{"formula": "O in place of one Si atom 1.9 Å below the Co/Si-terminated CoSi2(110) surface", "case": "O relaxes off the site", "xc": "r2SCAN+rVV10 on rescaled rev-vdW-DF2 geometries", "remark": "the same calculation in rev-vdW-DF2 missed its lab check on pure metals; metastable, as the impurity lies lower away from the site", "substitution energy (O taken from gaseous H2O minus H2, Si returned to solid Si) [eV]": 2.50, "segregation energy (from the like site 3.8 Å deep, negative if this site is favored) [eV]": -0.63}